formula  symmetry  system  theory  result
AsFI2  Cm  -  r2SCAN+D3(BJ)  hole effective mass (harmonic mean over directions) 0.572 m₀; Voigt–Reuss–Hill shear modulus 5.53 GPa; VRH Young's modulus 13.87 GPa; Hill-averaged Poisson ratio 0.253
YTeSe2O  P4/nmm  -  MACE-MPA-0 (machine-learned potential)  bulk modulus K 51 GPa
Te2Se  #160  +1.2% equibiaxial strain in (0001)  r2SCAN  calculated minimum direct energy gap 0.881 eV
Si5Ge6C  #6  P = 1.5 GPa  PBEsol  density of electronic states g(E) within roughly 0.4 eV on either side of the Fermi level 0.085 states/eV per atom
SnMg2F6  #189  +1% [0001] uniaxial strain  GLLB-SC  calculated bandgap 6.67 eV
PtPd2Ge4  #166  -  r2SCAN+rVV10  density of electronic states g(E) within roughly 0.2 eV on either side of the Fermi level 0.334 states/eV per atom
Zr4GeCdC2  #187  -  LDA (VWN)  density of electronic states g(E) within roughly 0.2 eV on either side of the Fermi level 0.533 states/eV per atom
Ga4AlAs5  I-4  -  r2SCAN  lattice parameter along the a axis 8.965 angstrom; lattice parameter c 5.669 angstrom; ρ_calc 4.961 g cm⁻³; average nearest-neighbour interatomic distance 2.454 angstrom; minimum first-shell distance around Al 2.454 angstrom; maximum first-shell Al–neighbour separation r_max 2.454 angstrom